First-principles data

DD-RSH-CAM run on 2H-MoSe2 (space group P63/mmc), Mn on Mo's site (remark: a charge may not be stable; this method missed its lab check on levels) finished: luminescence band width at 300 K for capture of an electron by the defect with charge 0 = 0.18 eV
DD-RSH-CAM run on anatase (TiO2), Pd_Ti center finished: free-to-bound emission linewidth at 300 K (hole capture in charge state -1) = 0.73 eV